We ran rev-vdW-DF2 on SiF3N(CH3)2(ads) → SiF2N(CH3)2(ads) + F(ads) on NiSi(111) with mixed Ni/Si termination (remark: the saddle is mainly another motion than the bond's breaking) and found that its length of the breaking Si-F bond in the transition state is 1.68 Å, its abs(ν_imag) at the TS, rigid slab is 68 cm-1, its net Bader charge of the adsorbate at the transition state is -0.53 e and its ZPE(TS) − ZPE(reactant state) is -0.02 eV.